{"formula": "AlZn3Ba4", "sg": "Pmm2, orthorhombic", "xc": "DFT-PBEsol", "formation energy [eV per atom]": -0.2}
{"formula": "SnZn6S3Se4", "sg": "Cm, monoclinic", "xc": "DFT-PBEsol", "formation energy [eV per atom]": -0.5}